According to r2SCAN+rVV10, the (110) surface of cubic In7GaSb8 (#216) has a semilocal electron affinity χ = E_vac − EC of 4.51 eV and a depth of the valence band maximum below the vacuum level in semilocal DFT of 4.67 eV.

According to r2SCAN+rVV10, Bi4SeS5 (C2/m) has a cell volume per atom of 28 A^3/atom.